Relaxed structures from a DFT study of a Si dangling bond (backed by two Si and one Ge) near the interface of HfO2/SiO2 on Si0.5Ge0.5(001) strained to Si

They can include metastable forms and reference structures, such as a clean host or a free molecule. Learned potentials proposed many of the starting structures, and made any amorphous part.

A reaction's end (Ge40H5Hf33O130Si82, charge +1), relaxed in r2SCAN:
290
Lattice="10.8885 0 0 0 10.8885 0 1.0953 -0.3708 38.3968" pbc="T T T"
O 8.335 8.08 0.008
Si 4.037 3.841 0.164
Si 9.482 9.224 0.176
Si 4.036 9.411 0.227
Si 1.604 1.719 0.277
Si 1.956 7.054 0.28
Si 7.494 1.8 0.442
Si 7.217 6.947 0.366
Si 9.127 3.603 0.462
Si 2.837 0.068 1.498
Si 0.21 8.094 1.498
Ge 5.607 8.214 1.537
Si 8.482 0.022 1.57
Si 5.649 2.736 1.55
Si 3.025 5.467 1.576
Ge 0.087 2.779 1.687
Si 8.312 5.395 1.701
Si 4.257 1.362 2.915
Ge 1.552 9.516 2.917
Ge 1.557 4.181 2.992
Ge 4.318 6.823 3.03
Si 9.758 6.768 2.97
Ge 7.023 9.585 2.953
Ge 9.756 1.299 3.113
Ge 6.926 4.074 3.08
Si 2.922 2.727 4.314
Si 8.385 8.156 4.315
Si 5.589 0.011 4.351
Si 8.36 2.716 4.424
Si 0.177 5.471 4.428
Si 2.93 8.206 4.369
Ge 5.632 5.471 4.507
Ge 0.257 10.832 4.474
Ge 6.982 1.344 5.77
Ge 1.619 1.402 5.819
Ge 4.19 4.074 5.81
Si 9.723 4.079 5.801
Ge 1.576 6.834 5.773
Ge 7.064 6.862 5.838
Si 4.279 9.538 5.785
Ge 9.677 9.489 5.807
Si 2.958 0.008 7.201
Si 8.355 0.013 7.185
Ge 5.621 2.725 7.194
Si 11.061 2.722 7.2
Si 8.397 5.437 7.205
Si 2.904 5.488 7.206
Si 5.619 8.188 7.203
Ge 11.078 8.151 7.227
Ge 4.271 1.372 8.641
Si 9.7 1.354 8.577
Ge 1.556 4.104 8.583
Ge 7.002 4.104 8.61
Si 4.277 6.806 8.591
Ge 7.024 9.534 8.595
Ge 1.573 9.553 8.611
Ge 9.7 6.794 8.656
Ge 5.682 0.019 10.044
Si 11.009 -0.022 9.973
Si 8.348 2.692 9.978
Si 2.95 2.802 10
Si 5.602 5.447 10.001
Si 2.951 8.168 9.981
Si 8.362 8.192 10.04
Ge 11.085 5.432 10.067
Ge 1.551 1.367 11.243
Ge 9.628 4.062 11.415
Ge 6.977 6.804 11.396
Ge 1.596 6.852 11.431
Ge 4.304 9.512 11.415
Ge 7.041 1.387 11.505
Si 4.304 4.112 11.453
Si 9.69 9.538 11.45
Si 2.929 0.083 12.65
Ge 11.05 2.636 12.711
Si 2.979 5.508 12.823
Si 8.308 5.464 12.822
Si 11.062 8.186 12.809
Si 8.342 -0.053 12.919
Si 5.628 2.743 12.882
Ge 5.672 8.169 12.913
Ge 1.555 4.073 14.017
Ge 1.621 9.607 14.043
Si 4.249 1.31 14.159
Si 9.699 6.818 14.168
Ge 9.749 1.285 14.261
Ge 6.971 4.12 14.316
Ge 4.21 6.875 14.379
Ge 7.034 9.521 14.479
Si 2.643 2.508 15.37
Si 10.904 5.22 15.353
Si 0.549 0.19 15.52
Si 8.708 2.979 15.495
Si 3.269 8.786 15.533
Si 5.057 10.436 15.521
Si 5.846 5.769 15.652
Si 8.261 7.831 15.767
O 1.571 1.4 15.925
O 9.823 4.106 15.957
O 7.057 6.777 16.08
H 0.77 5.869 16.447
O 3.104 3.305 16.714
O 8.169 2.216 16.833
H 5.298 0.03 16.913
O 11.213 10.271 16.932
O 2.501 8.675 17.009
O 5.13 5.416 17.07
O 8.951 8.065 17.25
Si 1.3 9.363 17.878
Si 7.879 2.725 18.339
Si 2.618 3.365 18.257
O 6.498 3.564 18.259
O 10.054 5.898 18.32
O 1.094 3.964 18.371
Si 5.324 4.652 18.467
Si 9.813 7.489 18.509
O 11.248 8.234 18.555
O 9.256 3.458 18.827
O 2.704 1.88 18.868
O 3.838 4.197 18.964
Si 10.535 4.48 18.958
O 1.983 10.242 19.053
O 7.478 1.498 19.286
O 5.941 5.59 19.638
Si 2.095 0.763 19.844
O 9.027 7.736 19.943
O 0.598 1.298 20.211
O 6.699 10.074 20.304
O 10.769 4.726 20.533
Si 7.564 0.549 20.573
O 9.159 0.261 20.764
Si 6.408 5.19 21.136
O 2.964 0.602 21.195
Si 10.421 1.042 21.37
O 7.858 4.542 21.402
Si 9.226 7.993 21.535
Hf 6.029 8.8 21.625
O 5.316 4.149 21.775
O 6.402 6.66 21.848
O 10.393 8.958 21.903
O 7.107 1.216 21.967
O 3.289 5.763 21.992
Hf 9.751 4.474 22.133
O 10.057 2.422 22.224
O 4.179 8.24 22.23
O 9.355 6.585 22.398
O 7.884 8.569 22.369
O 2.869 3.154 22.499
Si 3.918 4.368 22.52
O 1.578 7.699 22.475
O 11.081 0.289 22.651
Si 3.042 7.187 22.697
O 5.433 10.275 22.896
Hf 3.167 1.043 23.103
Hf 0.72 9.24 23.436
O 11.317 4.824 23.466
Hf 7.61 6.637 23.648
O 2.613 9.965 23.611
Hf 6.606 0.855 23.848
O 4.926 1.959 23.901
O 1.615 1.822 24.063
O 3.87 4.6 24.181
O 6.496 5.011 24.154
Hf 10.46 1.551 24.263
O 8.433 1.99 24.33
O 8.886 4.871 24.275
O 3.369 7.206 24.376
O 5.909 7.615 24.373
Hf 4.469 9.193 24.437
Hf 1.87 3.837 24.49
Hf 10.456 6.04 25.047
O 11.487 7.838 24.981
O 10.659 10.613 25.049
O 8.754 7.459 25.108
O 6.243 10.153 25.216
Hf 7.534 3.613 25.333
Hf 5.066 5.93 25.308
O 3.738 0.346 25.387
O 11.019 3.083 25.578
O 1.402 5.488 25.79
O 6.605 1.678 25.867
Hf 4.566 2.209 26.029
O 2.74 3.021 26.225
O 5.616 4.02 26.27
Hf 2.178 7.327 26.323
O 3.739 8.78 26.348
O 6.72 6.288 26.659
O 3.783 6.032 26.836
O 8.633 9.774 26.841
O 9.81 6.003 26.929
Hf 6.852 -0.235 27.069
Hf 8.324 7.592 27.096
Hf 10.552 10.433 27.093
O 1.481 0.785 27.177
O 8.02 3.767 27.233
O 1.305 9.129 27.19
Hf 3.052 10.485 27.215
O 9.949 1.462 27.354
Hf 0.962 2.727 27.462
O 4.714 0.909 27.678
O 6.527 8.832 27.893
Hf 6.529 4.926 28.212
O 10 7.944 28.348
O 1.953 6.904 28.392
O 7.287 1.138 28.515
O 10.412 3.921 28.53
O 2.257 3.806 28.643
Hf 8.898 2.504 28.687
O 4.918 3.689 28.798
Hf 3.403 5.485 28.803
O 8.049 6.173 28.88
Hf 9.979 5.864 29.058
O 5.242 6.409 29.18
O 2.803 9.714 29.189
O 10.645 10.338 29.19
Hf 0.86 8.522 29.285
Hf 5.616 1.887 29.513
O 0.946 1.875 29.67
O 7.314 3.47 29.723
Hf 5.798 8.342 29.714
O 5.425 10.484 29.992
O 3.747 1.507 30.214
Hf 2.381 2.971 30.506
O 11.084 6.951 30.453
O 9.298 1.889 30.592
O 2.923 5.133 30.706
O 7.405 8.221 30.717
Hf 3.618 10.373 30.838
Hf 10.915 0.501 30.889
O 9.554 4.668 31.083
O 4.436 8.477 31.242
O 0.954 9.366 31.204
O 5.874 2.491 31.562
Hf 7.942 3.248 31.697
O 1.964 0.861 31.919
O 1.083 3.697 31.973
Si 10.602 4.505 32.287
Si 7.732 8.416 32.284
O 3.533 3.387 32.38
O 7.074 4.932 32.384
Hf 11.182 7.867 32.419
O 9.908 0.086 32.588
O 2.41 7.215 32.578
O 9.197 7.856 32.555
Hf 2.542 5.181 32.742
O 7.483 9.957 32.685
Si 4.855 2.597 32.834
O 7.845 1.724 32.952
O 11.265 5.816 32.961
O 3.214 9.841 33.037
O 6.53 7.589 33.105
Si 8.445 0.265 33.246
O 4.27 1.12 33.211
Si 2.755 0.485 33.311
O 4.735 5.962 33.295
Hf 4.065 7.971 33.254
O 9.799 3.603 33.411
Si 6.388 5.935 33.408
O 5.453 3.32 34.17
O 11.234 8.712 34.264
O 1.921 0.79 34.624
O 2.479 5.141 34.745
O 7.214 5.792 34.822
O 8.348 0.122 34.878
Si 10.018 3.443 35.058
O 3.337 7.64 35.149
O 11.531 2.892 35.417
O 8.772 2.602 35.606
O 9.756 4.984 35.59
O 9.224 7.483 35.567
O 3.505 2.532 35.651
Si 5.131 2.797 35.7
Si 2.515 6.392 35.733
Si 10.694 8.183 35.654
O 6.222 1.573 35.83
Si 1.981 1.943 35.771
Si 8.477 6.05 35.798
H 11.119 5.954 35.815
Si 7.838 1.281 35.883
O 11.687 6.774 35.895
O 5.455 3.8 36.948
O 10.942 9.114 36.955
O 1.89 1.231 37.219
O 2.753 5.921 37.248
O 7.909 5.929 37.299
O 8.185 0.801 37.372
H 5.728 9.587 37.374
H 10.681 3.652 37.518
O 4.021 7.907 38.192
O 3.951 2.353 38.386

A reaction's end (Ge40H5Hf33O130Si82, charge +1), relaxed in r2SCAN:
290
Lattice="10.8885 0 0 0 10.8885 0 1.0953 -0.3708 38.3968" pbc="T T T"
O 8.312 8.109 0.033
Si 4.032 3.851 0.18
Si 9.443 9.273 0.154
Si 4.031 9.428 0.245
Si 1.602 1.728 0.3
Si 1.962 7.057 0.305
Si 7.208 6.961 0.357
Si 7.479 1.795 0.45
Si 9.11 3.603 0.453
Si 2.834 0.081 1.518
Si 0.188 8.117 1.465
Ge 5.6 8.218 1.544
Si 8.466 0.034 1.595
Si 5.64 2.741 1.558
Si 3.026 5.474 1.603
Ge 0.07 2.789 1.689
Si 8.304 5.405 1.689
Si 4.251 1.375 2.93
Ge 1.536 9.515 2.91
Ge 1.545 4.186 3
Ge 4.319 6.834 3.047
Si 9.752 6.785 2.953
Ge 7.007 9.592 2.965
Ge 9.75 1.31 3.125
Ge 6.926 4.083 3.078
Si 2.912 2.737 4.324
Si 8.378 8.162 4.314
Si 5.579 0.02 4.364
Si 8.355 2.728 4.432
Si 0.165 5.488 4.424
Si 2.92 8.216 4.372
Ge 5.634 5.477 4.514
Ge 0.253 10.837 4.475
Ge 1.612 1.407 5.825
Ge 6.976 1.354 5.776
Ge 4.186 4.085 5.814
Si 9.717 4.093 5.804
Ge 1.567 6.842 5.775
Ge 7.063 6.87 5.843
Si 4.268 9.547 5.792
Ge 9.67 9.496 5.806
Si 2.951 0.016 7.209
Si 8.351 0.021 7.186
Ge 5.615 2.734 7.199
Si 11.055 2.732 7.201
Si 8.394 5.447 7.212
Si 2.899 5.498 7.208
Si 5.613 8.195 7.205
Ge 11.072 8.16 7.228
Ge 4.268 1.38 8.646
Si 9.695 1.363 8.579
Ge 1.553 4.112 8.585
Ge 6.997 4.112 8.614
Si 4.272 6.815 8.594
Ge 7.02 9.542 8.597
Ge 1.566 9.559 8.616
Ge 9.697 6.803 8.661
Ge 5.679 0.027 10.047
Si 11.004 -0.013 9.975
Si 8.344 2.7 9.98
Si 2.946 2.811 10.003
Si 5.597 5.456 10.003
Si 2.946 8.176 9.985
Si 8.358 8.201 10.043
Ge 11.083 5.439 10.069
Ge 1.548 1.374 11.245
Ge 9.626 4.069 11.416
Ge 6.973 6.812 11.398
Ge 1.593 6.858 11.434
Ge 4.301 9.519 11.417
Ge 7.039 1.394 11.508
Si 4.301 4.12 11.455
Si 9.687 9.546 11.453
Si 2.927 0.09 12.651
Ge 11.048 2.643 12.712
Si 2.977 5.515 12.826
Si 8.306 5.471 12.822
Si 11.059 8.194 12.81
Si 8.34 -0.046 12.923
Si 5.626 2.75 12.883
Ge 5.67 8.176 12.915
Ge 1.553 4.079 14.02
Ge 1.62 9.614 14.045
Si 4.248 1.316 14.159
Si 9.697 6.825 14.168
Ge 9.749 1.292 14.263
Ge 6.97 4.127 14.315
Ge 4.209 6.88 14.381
Ge 7.032 9.528 14.482
Si 2.643 2.513 15.371
Si 10.903 5.227 15.353
Si 0.549 0.197 15.522
Si 8.708 2.987 15.494
Si 3.269 8.791 15.533
Si 5.055 10.443 15.523
Si 5.847 5.775 15.652
Si 8.26 7.837 15.767
O 1.571 1.406 15.931
O 9.821 4.114 15.963
O 7.056 6.783 16.085
H 0.768 5.877 16.448
O 3.109 3.309 16.714
O 8.168 2.224 16.833
H 5.292 0.037 16.915
O 11.213 10.277 16.936
O 2.5 8.678 17.01
O 5.134 5.416 17.071
O 8.952 8.068 17.252
Si 1.3 9.366 17.877
Si 7.881 2.727 18.34
Si 2.622 3.369 18.255
O 6.499 3.564 18.271
O 10.057 5.901 18.324
O 1.097 3.965 18.371
Si 5.325 4.654 18.468
Si 9.815 7.492 18.508
O 11.248 8.238 18.558
O 9.259 3.459 18.831
O 2.709 1.883 18.869
O 3.839 4.202 18.966
Si 10.539 4.481 18.956
O 1.985 10.244 19.055
O 7.486 1.496 19.286
O 5.942 5.595 19.639
Si 2.099 0.765 19.841
O 9.028 7.737 19.944
O 0.603 1.303 20.212
O 6.706 10.072 20.305
O 10.775 4.725 20.532
Si 7.571 0.548 20.572
O 9.166 0.258 20.767
Si 6.411 5.189 21.134
O 2.968 0.603 21.193
Si 10.427 1.041 21.369
O 7.863 4.543 21.403
Si 9.231 7.991 21.534
Hf 6.036 8.797 21.621
O 5.32 4.147 21.773
O 6.406 6.657 21.849
O 10.396 8.958 21.904
O 7.113 1.215 21.966
O 3.293 5.762 21.989
Hf 9.757 4.472 22.129
O 10.061 2.42 22.227
O 4.185 8.239 22.229
O 9.363 6.583 22.399
O 7.889 8.564 22.37
O 2.872 3.153 22.498
Si 3.922 4.366 22.515
O 1.584 7.7 22.472
O 11.091 0.289 22.65
Si 3.047 7.187 22.693
O 5.439 10.271 22.894
Hf 3.171 1.041 23.099
Hf 0.725 9.239 23.433
O 11.322 4.819 23.467
Hf 7.618 6.632 23.644
O 2.619 9.963 23.611
Hf 6.609 0.852 23.845
O 4.929 1.955 23.902
O 1.622 1.821 24.067
O 3.875 4.599 24.177
O 6.503 5.004 24.15
Hf 10.466 1.548 24.261
O 8.438 1.984 24.333
O 8.891 4.865 24.275
O 3.374 7.206 24.372
O 5.916 7.61 24.373
Hf 4.475 9.19 24.435
Hf 1.877 3.835 24.489
Hf 10.458 6.033 25.048
O 11.488 7.835 24.977
O 10.664 10.611 25.05
O 8.758 7.451 25.11
O 6.252 10.147 25.212
Hf 7.54 3.607 25.334
Hf 5.077 5.925 25.299
O 3.747 0.339 25.39
O 11.024 3.08 25.578
O 1.406 5.486 25.79
O 6.608 1.672 25.869
Hf 4.571 2.201 26.031
O 2.745 3.021 26.229
O 5.621 4.013 26.269
Hf 2.178 7.331 26.311
O 3.744 8.774 26.348
O 6.727 6.276 26.659
O 3.784 6.024 26.819
O 8.642 9.766 26.844
O 9.816 5.993 26.931
Hf 6.861 -0.242 27.064
Hf 8.331 7.582 27.098
Hf 10.559 10.427 27.096
O 1.489 0.781 27.178
O 8.026 3.754 27.236
O 1.308 9.123 27.189
Hf 3.057 10.478 27.218
O 9.959 1.457 27.359
Hf 0.962 2.72 27.457
O 4.717 0.905 27.683
O 6.528 8.824 27.882
Hf 6.542 4.912 28.213
O 1.966 6.9 28.382
O 10.003 7.933 28.352
O 7.294 1.128 28.517
O 10.419 3.91 28.536
Hf 8.904 2.494 28.696
O 2.257 3.798 28.653
O 4.923 3.678 28.8
Hf 3.411 5.476 28.757
O 8.052 6.161 28.881
Hf 9.985 5.855 29.068
O 5.237 6.395 29.164
O 2.802 9.706 29.189
O 10.648 10.327 29.194
Hf 0.861 8.507 29.294
Hf 5.627 1.876 29.519
O 0.955 1.856 29.681
O 7.323 3.46 29.733
Hf 5.788 8.331 29.697
O 5.426 10.475 29.989
O 3.757 1.495 30.226
Hf 2.385 2.946 30.499
O 11.098 6.935 30.45
O 9.307 1.879 30.598
O 2.928 5.171 30.688
O 7.389 8.193 30.701
Hf 3.621 10.359 30.837
Hf 10.914 0.477 30.901
O 9.566 4.664 31.091
O 4.43 8.465 31.226
O 0.951 9.356 31.214
O 5.884 2.481 31.57
Hf 7.959 3.233 31.711
O 1.967 0.855 31.93
O 1.118 3.716 31.957
Si 10.627 4.506 32.287
Si 7.713 8.39 32.268
O 3.552 3.412 32.376
O 7.071 4.911 32.398
O 9.171 7.82 32.538
Hf 11.162 7.88 32.464
O 9.887 0.048 32.58
Hf 2.592 5.242 32.636
O 2.429 7.249 32.609
O 7.459 9.934 32.657
Si 4.866 2.61 32.841
O 7.853 1.702 32.958
O 11.307 5.815 32.952
O 3.251 9.85 33.042
O 6.486 7.569 33.079
Si 8.426 0.228 33.245
O 4.268 1.146 33.235
Si 2.766 0.486 33.317
O 4.706 5.928 33.278
Hf 4.117 7.989 33.262
O 9.845 3.57 33.397
Si 6.375 5.91 33.422
O 5.462 3.337 34.178
O 11.189 8.734 34.258
O 1.923 0.785 34.631
O 2.412 5.203 34.829
O 7.194 5.825 34.829
O 8.299 0.049 34.87
Si 10.035 3.442 35.056
O 3.456 7.604 35.136
H 1.813 4.515 35.184
O 11.638 2.996 35.395
O 3.522 2.545 35.649
O 8.897 2.462 35.589
O 9.668 4.922 35.571
O 9.257 7.469 35.56
Si 5.163 2.802 35.711
Si 10.734 8.176 35.696
O 6.258 1.586 35.819
Si 2.013 1.924 35.785
Si 8.498 6.054 35.794
Si 2.459 6.563 35.848
Si 7.864 1.226 35.887
O 11.823 7.019 36.053
O 10.806 9.239 36.944
O 5.468 3.797 36.962
O 1.899 1.224 37.227
O 2.851 5.904 37.263
O 7.901 5.952 37.293
O 8.167 0.767 37.389
H 5.718 9.601 37.388
H 10.668 3.633 37.504
O 4.002 7.935 38.215
O 3.936 2.373 38.387

A reaction's end (Ge40H5Hf33O130Si82, charge +1), relaxed in r2SCAN:
290
Lattice="10.8885 0 0 0 10.8885 0 1.0953 -0.3708 38.3968" pbc="T T T"
O 8.332 8.129 0.022
Si 4.008 3.834 0.177
Si 1.972 7.036 0.235
Si 9.48 9.265 0.164
Si 4.055 9.405 0.235
Si 7.234 6.969 0.34
Si 7.473 1.789 0.431
Si 9.102 3.604 0.434
Si 1.657 1.685 0.451
Si 5.633 2.729 1.547
Si 0.212 8.084 1.451
Ge 5.617 8.199 1.54
Si 2.889 0.019 1.582
Si 8.47 0.032 1.585
Si 3.017 5.471 1.582
Ge 10.93 2.787 1.698
Si 8.312 5.404 1.684
Ge 1.53 9.475 2.928
Si 4.279 1.374 2.959
Ge 1.56 4.177 2.994
Ge 4.322 6.816 3.035
Si 9.765 6.772 2.951
Ge 7.018 9.579 2.96
Ge 9.739 1.292 3.135
Ge 6.924 4.078 3.065
Si 2.916 2.728 4.333
Si 8.389 8.15 4.311
Si 5.599 0 4.376
Si 8.35 2.724 4.43
Si 0.168 5.469 4.423
Si 2.93 8.191 4.379
Ge 5.636 5.466 4.51
Ge 0.256 10.823 4.478
Ge 6.985 1.345 5.784
Ge 1.614 1.394 5.828
Ge 4.193 4.077 5.82
Si 9.718 4.08 5.805
Ge 1.574 6.82 5.778
Ge 7.068 6.859 5.839
Si 4.273 9.53 5.795
Ge 9.673 9.482 5.81
Si 2.956 0.003 7.21
Si 8.357 0.009 7.192
Ge 5.618 2.722 7.204
Si 11.056 2.72 7.203
Si 8.396 5.437 7.212
Si 2.903 5.484 7.217
Ge 11.077 8.144 7.229
Si 5.62 8.182 7.207
Ge 4.269 1.368 8.65
Si 9.7 1.352 8.584
Ge 1.554 4.098 8.589
Ge 7 4.102 8.616
Si 4.277 6.803 8.598
Ge 1.569 9.546 8.617
Ge 7.023 9.53 8.6
Ge 9.699 6.791 8.663
Si 11.008 -0.026 9.978
Si 8.346 2.69 9.984
Si 2.947 2.798 10.007
Si 5.601 5.444 10.008
Si 2.95 8.165 9.987
Si 8.361 8.189 10.046
Ge 5.681 0.015 10.051
Ge 11.084 5.427 10.073
Ge 1.55 1.362 11.249
Ge 9.626 4.059 11.422
Ge 1.595 6.848 11.435
Ge 6.976 6.8 11.403
Ge 4.303 9.509 11.421
Ge 7.04 1.384 11.51
Si 4.302 4.109 11.459
Si 9.689 9.535 11.456
Si 2.929 0.08 12.656
Ge 11.049 2.632 12.716
Si 2.978 5.506 12.829
Si 8.306 5.46 12.829
Si 11.061 8.182 12.813
Si 8.341 -0.056 12.924
Si 5.627 2.741 12.888
Ge 5.672 8.166 12.919
Ge 1.554 4.069 14.021
Ge 1.62 9.604 14.047
Si 4.248 1.307 14.165
Si 9.698 6.815 14.172
Ge 9.747 1.281 14.265
Ge 6.968 4.116 14.324
Ge 4.208 6.873 14.383
Ge 7.033 9.518 14.484
Si 2.642 2.506 15.376
Si 10.904 5.217 15.358
Si 0.547 0.186 15.525
Si 8.707 2.974 15.502
Si 3.268 8.785 15.539
Si 5.057 10.434 15.527
Si 5.842 5.767 15.659
Si 8.262 7.828 15.772
O 1.569 1.396 15.923
O 9.822 4.102 15.955
O 7.057 6.774 16.078
H 0.772 5.866 16.45
O 3.101 3.304 16.717
O 8.172 2.207 16.837
H 5.299 0.027 16.917
O 11.211 10.266 16.933
O 2.499 8.675 17.011
O 5.121 5.422 17.073
O 8.953 8.063 17.249
Si 1.299 9.361 17.885
O 6.5 3.571 18.236
Si 7.876 2.726 18.342
Si 2.616 3.363 18.263
O 10.053 5.896 18.315
O 1.092 3.964 18.372
Si 5.323 4.652 18.469
Si 9.812 7.486 18.513
O 11.248 8.229 18.554
O 9.255 3.457 18.824
O 2.699 1.876 18.868
O 3.838 4.194 18.964
Si 10.533 4.48 18.963
O 1.982 10.243 19.055
O 7.461 1.507 19.292
O 5.944 5.587 19.636
Si 2.092 0.762 19.852
O 9.022 7.736 19.94
O 0.595 1.297 20.215
O 6.692 10.077 20.303
O 10.766 4.729 20.534
Si 7.556 0.551 20.576
O 9.154 0.268 20.753
Si 6.408 5.192 21.138
O 2.963 0.601 21.199
Si 10.414 1.044 21.372
O 7.857 4.541 21.396
Si 9.223 7.996 21.534
Hf 6.025 8.806 21.632
O 5.314 4.153 21.773
O 6.405 6.665 21.842
O 10.396 8.959 21.89
O 7.105 1.216 21.971
O 3.287 5.764 21.988
Hf 9.747 4.476 22.139
O 10.052 2.426 22.222
O 4.174 8.241 22.217
O 9.35 6.588 22.394
O 7.885 8.576 22.368
O 2.87 3.154 22.497
Si 3.916 4.37 22.52
O 1.575 7.7 22.471
O 11.066 0.288 22.654
Si 3.039 7.19 22.693
O 5.422 10.283 22.897
Hf 3.169 1.045 23.111
Hf 0.715 9.24 23.434
O 11.316 4.825 23.465
Hf 7.609 6.644 23.649
O 2.606 9.965 23.609
Hf 6.602 0.859 23.855
O 4.926 1.968 23.904
O 1.61 1.823 24.059
O 6.494 5.018 24.145
O 3.865 4.606 24.179
Hf 10.455 1.551 24.269
O 8.429 1.994 24.329
O 8.883 4.875 24.271
O 3.368 7.211 24.37
O 5.906 7.624 24.364
Hf 4.463 9.198 24.438
Hf 1.867 3.838 24.491
Hf 10.454 6.041 25.05
O 11.485 7.838 24.976
O 8.755 7.464 25.105
O 10.654 10.613 25.051
O 6.238 10.157 25.216
Hf 7.529 3.617 25.33
Hf 5.062 5.935 25.304
O 3.736 0.351 25.377
O 11.018 3.086 25.577
O 1.401 5.49 25.789
O 6.602 1.681 25.87
Hf 4.564 2.214 26.035
O 2.736 3.022 26.223
O 5.613 4.024 26.259
Hf 2.175 7.329 26.324
O 3.734 8.783 26.345
O 6.721 6.285 26.647
O 3.782 6.037 26.833
O 8.625 9.781 26.842
O 9.81 6.006 26.928
Hf 6.84 -0.235 27.074
Hf 8.321 7.597 27.095
Hf 10.544 10.433 27.098
O 1.474 0.789 27.173
O 8.018 3.768 27.229
O 1.298 9.131 27.185
Hf 3.041 10.488 27.209
O 9.946 1.466 27.355
Hf 0.959 2.73 27.467
O 4.707 0.908 27.675
O 6.522 8.822 27.877
Hf 6.527 4.926 28.205
O 9.993 7.953 28.342
O 1.952 6.909 28.392
O 7.284 1.144 28.513
O 10.41 3.925 28.528
O 2.259 3.804 28.644
Hf 8.895 2.508 28.688
O 4.921 3.678 28.779
Hf 3.396 5.486 28.806
O 8.044 6.177 28.871
Hf 9.976 5.87 29.062
O 5.245 6.396 29.171
O 2.79 9.72 29.174
O 10.637 10.343 29.192
Hf 0.85 8.523 29.292
Hf 5.616 1.894 29.515
O 0.948 1.879 29.674
O 7.31 3.475 29.726
Hf 5.804 8.328 29.703
O 5.429 10.48 29.967
O 3.756 1.512 30.231
O 11.079 6.958 30.448
Hf 2.383 2.979 30.515
O 9.293 1.891 30.592
O 2.934 5.126 30.705
O 7.422 8.222 30.691
Hf 3.628 10.356 30.813
Hf 10.914 0.505 30.889
O 9.55 4.675 31.068
O 4.432 8.47 31.206
O 0.949 9.378 31.207
O 5.868 2.516 31.573
Hf 7.945 3.256 31.7
O 1.972 0.872 31.917
O 1.079 3.708 31.97
Si 10.599 4.521 32.274
Si 7.739 8.432 32.258
O 3.514 3.394 32.407
O 7.104 4.935 32.415
Hf 11.188 7.892 32.457
O 9.912 0.113 32.601
O 2.417 7.232 32.585
O 9.198 7.879 32.553
O 7.483 9.98 32.63
Si 4.849 2.621 32.842
Hf 2.528 5.206 32.762
O 11.254 5.832 32.944
O 7.835 1.734 32.964
O 3.25 9.851 33.015
O 6.526 7.614 33.072
Si 8.437 0.27 33.234
Si 2.779 0.482 33.284
O 4.276 1.15 33.26
O 4.76 5.959 33.27
Hf 4.092 7.961 33.265
O 9.8 3.595 33.388
Si 6.41 5.963 33.412
O 5.432 3.34 34.194
O 11.247 8.749 34.27
O 1.927 0.789 34.603
O 2.454 5.202 34.739
O 7.232 5.883 34.825
O 8.303 0.086 34.863
Si 9.983 3.468 35.037
O 3.452 7.623 35.136
O 11.519 2.893 35.414
O 8.804 2.539 35.597
O 9.684 4.95 35.579
O 9.31 7.509 35.603
Si 1.976 2.001 35.663
O 3.489 2.541 35.714
Si 5.14 2.805 35.71
Si 10.815 8.167 35.699
O 6.216 1.575 35.842
Si 8.531 6.096 35.785
Si 2.481 6.458 35.754
Si 7.833 1.253 35.87
O 11.871 7.007 36.08
O 5.445 3.785 36.976
O 10.912 9.27 36.965
H 1.289 0.323 37.087
O 1.877 1.106 37.157
O 2.908 5.873 37.218
O 7.919 5.973 37.286
O 8.17 0.775 37.368
H 5.728 9.624 37.395
H 10.692 3.643 37.502
O 4.006 7.942 38.215
O 3.893 2.348 38.367
